First-principles data

At the DFT-r2SCAN level, BaMgSn3 (I-4m2, #119) shows a Ba-site V_zz of 2.90 ×10²¹ V/m², an asymmetry parameter η of the Ba EFG tensor of 0.00, a Ba quadrupolar coupling magnitude of 16.5 MHz, a highest nuclear quadrupole resonance frequency of barium of 8.26 MHz, a Mg-site V_zz of -0.49 ×10²¹ V/m² and an asymmetry parameter η of the Mg EFG tensor of 0.01.